CoPt2(110) in No. 141 (5.4 Å thick layer) was studied in DFT (r2SCAN), where its net magnetization equals 1.02 Bohr magnetons per atom.
Within r2SCAN+SOC, GdInS2 in R-3m is found to have a net magnetization of 1.74 Bohr magnetons per atom.